Calculated properties

the reaction (MeCp)* → cyclo[C(CH2)CHCHCHCH]* + H* on Al-terminated D023-ZrAl3(110) by optB88-vdW//rev-vdW-DF2 (remark: the same calculation in rev-vdW-DF2 missed its lab check) => reaction barrier measured from the adsorbed reactant 1.30 eV
IrAl (Pm-3m), Ag migration by the vacancy mechanism, on Al's site, paired with a vacancy of Al by PBEsol on r²SCAN geometries (remark: not checked against measurements; activation energies built on it missed their lab check) => migration barrier in all three dimensions 2.65 eV, highest saddle-point energy for solute jumps, relative to the most stable solute–vacancy pair 2.65 eV
rock salt ZnO with Na on 25% of the cation sites and In on 25% of the cation sites, stress-free, one quasi-random Zn24Na12In12O48 cell by DFT (LDA) (remark: the same calculation in r2SCAN+rVV10 missed its lab check) => total energy relative to the wurtzite structure -106.1 meV per formula unit
inward diffusion of H at the ferromagnetic Ni(111) surface, weakest-bound H_ads of 5 per cell (10.5 atoms nm⁻²), starting in the first 2.15 Å below the surface and ending 2.15–4.3 Å below it, both at minimum-energy sites, coadsorbates staying on the surface by r²SCAN+rVV10 on rescaled rev-vdW-DF2 geometries (remark: not checked against measurements) => energy barrier for the entire pathway, neglecting zero-point vibrational energy 0.53 eV
CH3CH2I* decomposition to CH2CH2I* and H* on the (111) face of iridium carrying 3.1 acetylacetonate groups per square nanometer, 1.61 nm² cell, acac: acetylacetonate by harmonic transition-state theory on r²SCAN+rVV10//rev-vdW-DF2 (remark: the same calculation in rev-vdW-DF2 missed its lab check on clean surfaces' barriers; the layer rearranges into a higher form than its reference, and a lower one may exist; an adsorbed state may be short-lived; the layer rearranges into a lower form than its reference; the layer has a lower arrangement that the search missed; the barrier may be too high, as the path starts above the reactants' lowest state; the search may have missed a lower arrangement of the layer) => log₁₀(k_−1/s⁻¹), reverse step, per site with θ = 1 for each reacting adsorbate, T = 300 °C 0.3
silicon dangling bond back-bonded to three oxygen atoms near the interface of SiO2 with Si0.75Ge0.25(110) coherently strained to Si, 4.3 Å into the amorphous SiO2 from interface 2, total charge 0, reaction: Si-Cl + H2O → Si-OH + HCl by HISS (remark: one path at one site in one model; an end point may not be fully relaxed; not checked against measurements) => transition-state energy ETS referenced to the isolated neutral passivated dangling bond and H2O(g) 1.00 eV, energy of the final state with respect to the neutral passivated site alone and a free H2O molecule 0.44 eV
amorphous InGaZnO4 with a surface OH density of 6.9 nm⁻², band of the antisymmetric W-F stretch of F bonded to W (the higher in wavenumber of 2 such; 2 modes per cell) at the reacting site after the step O-WF5* + H2O → O-WF4(OH)* + HF (earlier: WF6 binds at O-H and loses F as HF), 1.2 nm² supercell by r²SCAN+rVV10 (remark: such values missed their lab check in r2SCAN+rVV10; one small patch, and a learned potential made the glass; the product may have lower forms; less sure, as it couples to atoms that were held) => harmonic frequency ω of the band's lowest-frequency mode 549 cm⁻¹, highest harmonic frequency in the band 578 cm⁻¹, harmonic infrared absorption frequency for surface-normal polarisation 553 cm⁻¹, harmonic vibrational frequency (E ∥ surface) 573 cm⁻¹
B4 zinc oxide, defect pair of a Mg-for-Zn substitution and a Cu-for-Zn substitution (Mg_Zn–Cu_Zn), charge +1, spin 1, about C1 symmetry, nucleus: Zn with 4 O at 1.95 to 2.04 Å, 3.31 Å from the atom with the most spin by DD-PBE0 on HSE06 geometries (remark: the isotropic part lacks core polarization) => isotropic part of the zinc-67 hyperfine coupling -3.78 MHz, ⁶⁷Zn dipolar hyperfine coupling T (A∥ = a_iso + 2T) -0.40 MHz
Mo (Im-3m), Mn-N pair (Mn on Mo's site and interstitial N), 108-site supercell by DFT-r2SCAN => Mn–N separation in the most stable configuration found 1.85 angstrom
diamond cubic silicon (Fd-3m, no. 227), defect pair of a Sb substitutional and an Au substitutional (Sb_Si–Au_Si), charge 0, spin 1, about C3v symmetry, nucleus: Si with 4 Si at 2.34 to 2.36 Å, 5.85 Å from the atom with the most spin, mean of 3 alike by DFT-HSE06 (remark: the ground state is unsure) => spin-up minus spin-down electron count in the atom's Voronoi cell 0.019 electrons, l = 0 projected spin population in the atom's PAW sphere 0.002 electrons, p-orbital spin population in the atom's PAW sphere 0.008 electrons
B1 magnesium oxide, defect pair of a Li-for-Mg substitution and a B-for-Mg substitution (Li_Mg–B_Mg), charge-state-specific ground-state geometry by DD-r²SCAN (remark: not checked against measurements) => defect relaxation volume for q = 0 0.3 Å3, biaxial strain coefficient of the defect formation energy ((001) plane, tensile positive), lowest value over all orientations, charge state 0 -17 meV/%, upper bound over defect orientations of the formation energy change per unit tensile biaxial strain in the (001) plane, defect charge 0 20 meV/%, minimum ∂E_form/∂ε over orientations, uniaxial tension along [110] with lateral relaxation, charge state 0 -33 meV/%, strain sensitivity of the defect formation energy under [110] uniaxial tensile stress, signed maximum over orientations (q = 0) 41 meV/%
amorphous In-Ga-Zn oxide (In:Ga:Zn = 1:2:1), O atom (bonded to 1 In and 2 Ga; 3.02 Å from the defect) at an O vacancy holding one H (charge -1; as H on metal; the missing O was bonded to 2 Ga and 1 Zn; nearest metals Ga at 1.4 Å, Ga at 2.1 Å, Zn at 2.6 Å, Ga at 2.9 Å and Ga at 3.1 Å) by DFT-r2SCAN (remark: not checked against measurements; a learned potential made the glass; it may ionize in a larger cell; metals trap two of the electrons, and in HSE06 such forms are almost never as stable as charge +1; without the cell's charged background, about 0.2 eV higher per unit of positive charge; with the core hole its sign may differ) => initial-state ΔBE(O 1s) vs. the O mean in the defect-free film -0.33 eV, O 1s binding energy shift without final-state effects, relative to the same atom in the absence of the defect -0.11 eV
3C-gallium phosphide, Au-for-Ga substitution (Au_Ga), charge +1, spin 3/2, about Td symmetry, nucleus: Au with 4 P at 2.42 Å, part of the defect and with the most spin by r²SCAN on HSE06 geometries (remark: the ground state is unsure) => spin-up minus spin-down electron count in the atom's Voronoi cell 0.468 electrons
titanium at the coherent Rh(111)//Ru(0001) interphase boundary, replacing rhodium 3.3 Å away from the interface, one solute atom every 0.75 nm², ruthenium strained -0.6% and -0.6% to fit a 1:1 ratio of surface cells at 0° rotation by DFT-r2SCAN (remark: not checked against measurements; an idealized interface, with no sites tried inside the Ru) => E_seg vs. substitutional solute in bulk Rh (E_seg < 0: segregation favored) 0.15 eV
monoclinic HfO2 (P21/c), Nb on Hf's site next to a vacancy of O, charge -3, spin 1, on the O site with 3 Hf at a mean 2.08 Å, about C1 symmetry, nucleus: Hf with 7 O at 2.04 to 2.26 Å, 3.85 Å from the atom with the most spin by PBEsol on HSE06 geometries (remark: hardly checked against measurements for such a metal; the ground state is unsure; the isotropic part lacks core polarization) => ¹⁷⁷Hf Fermi contact hyperfine interaction 6.34 MHz, ¹⁷⁷Hf anisotropic hyperfine parameter b (A∥ = a + 2b) 0.24 MHz
ABC-type thermal ALD of Ni2Al3 (A = Ni(Me-amd)2, B = Al(CH3)3, C = H2) on Ni2Al3(10-11) with Al termination, doses: 10 Pa for 2 s then 100 Pa for 10 s then 100 Pa for 10 s, with 5 s purges, Me-amd: N,N'-dimethylacetamidinate by a mean-field microkinetic model on r²SCAN+rVV10//rev-vdW-DF2 (worse than guessing on published processes) (remark: this model missed its lab check; growth from the precursor alone may be false; the precursor already loosens a ligand as it lands; the model has no sink for the precursor's carbon, so any that stays limits growth; saturation is unsure, as dense layers rebuild the surface; no growth of Ni2Al3, with solid C favoured; that may be false, as this functional puts deposition too far uphill; deposition starts late, within 200 more cycles) => net Al growth per cycle at 200 °C 0.00 atoms/nm², net Ni growth per cycle at 200 °C 0.00 atoms/nm²